Calculated properties

Calculations on P21/c ZrO2 co-doped with 6.25% La on the cation sublattice and 3.12% F on the anion sublattice (stress-free, one quasi-random Zr30La2O62F2 cell) with r²SCAN+rVV10 yield an effective CN of F of 2.8 and an average bond distance of F to its bonded neighbors of 2.237 Å.

With RPBE//rev-vdW-DF2, we obtain for the reaction 8/7 MoSi2(s) + MoI4(g) → 3/7 Mo5Si3(s) + SiI4(g) (remark: this method missed its lab check, putting depositions too far uphill) a reaction energy from total electronic energies of -0.91 eV, a free energy change of the reaction at 200 °C, 1 bar of each gas of -0.82 eV, a free energy change of the reaction at 300 °C, 1 bar of each gas of -0.80 eV and a free energy change of the reaction at 400 °C, 1 bar of each gas of -0.78 eV.

Calculations on the reaction [C4H9S]* + Hf(MeCp)2Me2 → Me* + [C4H9S]Hf(MeCp)2Me (Hf(MeCp)2Me2 = dimethylbis(methylcyclopentadienyl)hafnium) at a full inhibitor layer of butanethiol (bound by BuSH + OH* → C4H9S* + H2O; 3.3 per nm²) on a-HfO2 slab with 6.7 surface OH per nm² (1.19 nm² cell) with optB88-vdW//r²SCAN+rVV10 (remark: not checked against measurements; an unconfirmed saddle; one patch of a glass that a learned potential made) yield an ETS relative to the separated reactants of 0.34 eV and a barrier height measured from the adsorbed state of 1.43 eV.

Calculations on the aqueous complexation reaction [Pd(NH2OH)(H2O)3]2+ + NH2OH = [Pd(NH2OH)2(H2O)2]2+ + H2O (ligand, in any protonation state: hydroxylamine) with DLPNO-CCSD(T)/CBS//B3LYP-D4 plus ωB97M-V/SMD solvation with no outer waters (remark: the same calculation in ωB97M-V/SMD missed its lab check; the method's mean absolute error on like measurements is 9.5 log units) yield a log K for binding at 25 °C of 10.3.

With transition-state theory on r²SCAN-D4//PBE0-D3(BJ), we obtain for the gas-phase reaction Nb(NEtMe)5 → NbH(NEtMe)4 + MeN=CHMe (remark: not checked against measurements) a log10 of the high-pressure-limit rate constant in s⁻¹ at 200 °C of -2.1, a log10 of the high-pressure-limit rate constant in s⁻¹ at 300 °C of 0.6 and a log10 of the high-pressure-limit rate constant in s⁻¹ at 400 °C of 2.5.

With one-shot HSE06 on r²SCAN+rVV10 orbitals and geometries, we obtain for a free-standing (101) film of 8 cation layers cut from polar orthorhombic (Pca21) ZrO2 (polar axis c, 1×2 cell, with 1 × (F⁻ added on the positive face and O replaced by F on the negative face) per 74 Å² cell) (remark: not checked against measurements; the k-mesh can miss a band edge) an ionization potential E_vac − E_VBM at the positively polarized surface of 7.64 eV, an ionization energy of the negative polar surface of 7.76 eV, an EA (positive polar face) of 2.72 eV, an electron affinity of the negative polar surface of 2.83 eV and a calculated bandgap energy (counting any surface states) of 4.92 eV.

With rev-vdW-DF2, we obtain for the reaction Ni(dmap)* → Ni* + dmap* on Al/Ni-terminated NiAl(110) (dmap: 1-dimethylamino-2-propoxide) (remark: this method puts whole depositions too far uphill) an energy of reaction with all species adsorbed separately of 0.48 eV.

Calculations on the reaction CCHCHCHC* → CHCHCHC* + C* on Ir(111) with r²SCAN+rVV10//rev-vdW-DF2 (remark: not checked against measurements) yield an energy of reaction with all species adsorbed separately of 0.45 eV.

Calculations on a metal with a share of the trapped electrons at an O vacancy holding one H (charge -1; with two electrons trapped on metals) in a-Ga-Zn-O (cation ratio Ga:Zn = 5:1) with LAK on r²SCAN geometries (remark: such values missed their lab check; a learned potential made the glass; most sites are probably less stable than at charge +1) yield a ⁷¹Ga QCC magnitude (C_Q), avg. of 12 sites where the metal is Ga of 26.8 MHz, a minimum absolute ⁷¹Ga quadrupolar coupling constant C_Q among 12 sites where that atom is Ga of 13.8 MHz, a ⁷¹Ga nuclear quadrupole coupling constant C_Q (largest absolute value, 12 sites with Ga in that position) of 38.9 MHz, a 1σ site-to-site scatter of the unsigned ⁷¹Ga quadrupole coupling C_Q (e²qQ/h) for 12 sites where the atom in question is Ga of 7.1 MHz, a size of the quadrupole coupling C_Q of ⁷¹Ga (mean over the 6 sites where it's bonded to 3 O) of 31.7 MHz and a size of the quadrupole coupling C_Q of ⁷¹Ga (mean over the 4 sites where it's bonded to 3 O and 1 H) of 25.0 MHz.

With harmonic transition-state theory on r²SCAN+rVV10//rev-vdW-DF2, we obtain for C2H5* → C2H4* + H* on Co(0001) (remark: the same calculation in rev-vdW-DF2 missed its lab check on barriers) a log10 of the forward rate constant in s⁻¹ at 200 °C of 10.8, a log10 of the forward rate constant in s⁻¹ at 300 °C of 11.2, a log10 of the forward rate constant in s⁻¹ at 400 °C of 11.4 and a 300 °C reverse rate constant per site at unit coverages, log10(k/s⁻¹) of 8.3.

Calculations on a Ta interstitial in AsGa with DD-RSH-CAM (remark: a lower state may be missing; this method missed its lab check on levels) yield a zero-phonon line (ZPL) for hole capture at q = +1 of 0.92 eV, a lattice relaxation energy for hole capture by the +1 charge state of 0.21 eV, a ⟨ħω⟩ (h⁺ capture, initial q = +1) of 24 meV, a Huang–Rhys factor S (lower bound, hole capture, q = +1) of 8.8, a classical barrier height Eb for nonradiative h⁺ capture at q = +1 of 0.61 eV and an Eem (radiative h⁺ capture, initial charge +1) of 0.71 eV.

With r²SCAN with spin–orbit coupling + a Boltzmann size-effect model, we obtain for YIr2Si2 (I4/mmm) (averaged over orientations, single crystal with fully diffuse surfaces) (remark: not checked against measurements; its bulk resistivity comes from a calculation that missed its lab check) an electrical resistivity at T = 295 K for a square cross-section interconnect line with 5 nm width of 60.2 μΩ cm, an electrical resistivity at T = 295 K for a square cross-section interconnect line with 10 nm width of 40.7 μΩ cm, an electrical resistivity at T = 295 K for a square cross-section interconnect line with 20 nm width of 30.7 μΩ cm and an electrical resistivity at T = 295 K for a square cross-section interconnect line with 50 nm width of 24.8 μΩ cm.